According to DFT-r2SCAN, Co7CrTa4 (Cm, no. 8) (close pair) (remark: doubtful: it includes the strain energy of another functional's geometry) has a pair interaction energy (negative = attractive) of 0.149 eV.
According to optPBE-vdW, Sn16Ga2Ag9 (Cm, no. 8) (far pair) (remark: doubtful: it includes the strain energy of another functional's geometry) has a pair interaction energy (negative = attractive) of -0.143 eV.
At the rMS-RPBEl level, AgZn8Se9 (R3m, no. 160) (far pair) (remark: doubtful: it includes the strain energy of another functional's geometry) shows a pair interaction energy (negative = attractive) of -0.104 eV.
At the DFT-HSE06 level, Sc3Ru3ZnGa8 (Pm-3m) (far pair) (remark: doubtful: it includes the strain energy of another functional's geometry) shows a pair interaction energy (negative = attractive) of 0.254 eV.
According to DFT-r2SCAN, Hf3Zr13W2P18 (P1) (middle pair) (remark: doubtful) has a pair interaction energy (negative = attractive) of -0.426 eV.
At the MACE-MPA-0 (machine-learned potential) level, Au18Pt2Pd13 (P1, no. 1) (middle pair) shows a pair interaction energy (negative = attractive) of 0.181 eV.
According to DFT-r2SCAN, Sc8HfGe3N3 (P1, no. 1) (close pair) (remark: doubtful: the reference from which the result counts may be unsound) has a pair interaction energy (negative = attractive) of 0.249 eV.
According to CHGNet 0.3.0+D3(BJ) (machine-learned potential), Mg7PTe8 (P1, no. 1) (middle pair) (remark: doubtful: a label or description may not fit the structure that was computed) has a pair interaction energy (negative = attractive) of -0.012 eV.
At the DFT-r2SCAN level, Nb2Li6PO6 (P1, no. 1) (close pair) (remark: doubtful: the reference from which the result counts may be unsound) shows a pair interaction energy (negative = attractive) of -0.178 eV.
At the DFT-HSE06 level, Al3GaIn5As9 (P1, no. 1) (middle pair) (remark: doubtful: the reference from which the result counts may be unsound) shows a pair interaction energy (negative = attractive) of 0.086 eV.
At the EAM (force field) level, Pt8PdNi7 (Fmmm, no. 69) (close pair) shows a pair interaction energy (negative = attractive) of -0.100 eV.
At the DFT-r2SCAN level, Pt7SbS8 (C2, no. 5) (close pair) (remark: doubtful) shows a pair interaction energy (negative = attractive) of -1.221 eV.
According to DFT-HSE06, Sn2Si6C2Ge5P (Cm) (middle pair) (remark: doubtful: it includes the strain energy of another functional's geometry) has a pair interaction energy (negative = attractive) of 0.023 eV.
According to r2SCAN+SOC, Ru4Ti5MgZr2 (I4mm, no. 107) (close pair) (remark: doubtful: it includes the strain energy of another functional's geometry) has a pair interaction energy (negative = attractive) of 0.318 eV.
According to r2SCAN+SOC, Mo3Sc15N16F2 (P-1, no. 2) (close pair) (remark: doubtful: it includes the strain energy of another functional's geometry) has a pair interaction energy (negative = attractive) of 0.661 eV.
According to DFT-r2SCAN, FeAl9Ag2Ti4 (Cm, no. 8) (close pair) (remark: doubtful) has a pair interaction energy (negative = attractive) of 0.541 eV.
According to MS-PBEl, Hf2Pd2Te7Cl (C2/m) (close pair) (remark: doubtful: it includes the strain energy of another functional's geometry) has a pair interaction energy (negative = attractive) of -0.179 eV.
According to DFT-PBEsol, CaBa5Si12 (C2/m, no. 12) (far pair) (remark: doubtful: the result may have an error that comes from the set-up or the analysis) has a pair interaction energy (negative = attractive) of -0.018 eV.
According to DFT-r2SCAN, Cs3Y3Zn3BiSe8 (P1) (close pair) (remark: doubtful) has a pair interaction energy (negative = attractive) of -1.349 eV.
At the BEEF-vdW level, V2Ta16N9 (C2/m, no. 12) (close pair) (remark: doubtful: it includes the strain energy of another functional's geometry) shows a pair interaction energy (negative = attractive) of 0.004 eV.
At the r2SCAN+D3(BJ) level, Ga6In2AsSe7 (P1, no. 1) (middle pair) (remark: doubtful: the reference from which the result counts may be unsound) shows a pair interaction energy (negative = attractive) of -0.114 eV.
At the WC level, Sc2Cu2Hf2AsS7 (P1) (close pair) (remark: doubtful: it includes the strain energy of another functional's geometry) shows a pair interaction energy (negative = attractive) of -0.881 eV.
According to r2SCAN+D3(BJ)-ATM+SOC, Ga5Ta4Hf6Ge (Amm2, no. 38) (far pair) (remark: doubtful: it includes the strain energy of another functional's geometry) has a pair interaction energy (negative = attractive) of 0.022 eV.
At the DFT-PBEsol level, Cu8FeBe7 (Fd-3m, no. 227) (far pair) (remark: doubtful) shows a pair interaction energy (negative = attractive) of 0.213 eV.
According to r2SCAN+D3(BJ)-ATM, Bi3Sb9Se10Cl2Te6 (P1) (middle pair) (remark: doubtful: the cells may differ in a second way, such as a distortion that only some of them made, so their differences needn't come from the stated change) has a pair interaction energy (negative = attractive) of -0.062 eV.
According to DFT-PBEsol, CdAl7Cu4Co2Ru2 (I4mm, no. 107) (far pair) (remark: doubtful: the reference from which the result counts may be unsound) has a pair interaction energy (negative = attractive) of -0.814 eV.
At the MACE-MPA-0 (machine-learned potential) level, Hf6Sc9As2N10 (Cm, no. 8) (far pair) shows a pair interaction energy (negative = attractive) of -0.661 eV.
At the PET-OMat-S (machine-learned potential) level, Ba4Mg2AsO5 (P1) (middle pair) shows a pair interaction energy (negative = attractive) of -1.918 eV.
According to DFT-r2SCAN, Rh2NiFe7Ta2 (P2_1, no. 4) (middle pair) (remark: doubtful) has a pair interaction energy (negative = attractive) of -0.017 eV.
According to GFN1-xTB (tight binding), Be13AsTe12 (P1, no. 1) (close pair) (remark: doubtful: it relaxed to a cell whose proportions differ from the given one's by over 8%) has a pair interaction energy (negative = attractive) of -0.101 eV.
At the DFT-r2SCAN level, Sn2Zn3MgSO7 (Cm, no. 8) (middle pair) shows a pair interaction energy (negative = attractive) of -0.865 eV.
At the DFT-HSE06 level, SnCu2Pd6Sr4Sb7 (Cm, no. 8) (middle pair) (remark: doubtful: it includes the strain energy of another functional's geometry) shows a pair interaction energy (negative = attractive) of -0.448 eV.